Calculated properties

Calculations on Ta$_3$Zr$_2$Fe$_2$ (space group C2/m) with HSE06 hybrid DFT yield a calculated VBM–CBM gap of 0.00 eV.